Computed values

am-InGaZnO$_4$, Ga atom (bonded to 4 O; 3.02 Å from the defect) at interstitial H (charge -1; as a hydroxyl; nearest metals Zn at 2.4 Å, Zn at 2.6 Å, In at 2.8 Å, In at 2.8 Å and In at 2.9 Å) by HSE06 on r2SCAN geometries (remark: such values missed their lab check; a learned potential made the glass; it may ionize in a larger cell; metals trap two of the electrons, and in HSE06 such forms are almost never as stable as charge +1) → ⁷¹Ga C_Q 18.7 MHz
am-Ga$_2$O$_3$, Ga atom (bonded to 4 O; 3.94 Å from the defect) at interstitial H (charge -1; as H on metal; nearest metals Ga at 1.6 Å, Ga at 1.7 Å, Ga at 2.5 Å, Ga at 2.6 Å and Ga at 3.2 Å) by r2SCAN (remark: such values missed their lab check; a learned potential made the glass; usually not the lowest form at this charge) → ⁷¹Ga C_Q 17.9 MHz, EFG asymmetry parameter η 0.78
amorphous In-Ga-Zn oxide (In:Ga:Zn = 1:3:2), Ga atom (bonded to 4 O at 1.81 to 1.86 Å), defect-free, quenched sample 4 by r2SCAN with semicore states (remark: such values missed their lab check; a learned potential made the glass) → ⁷¹Ga C_Q 17.6 MHz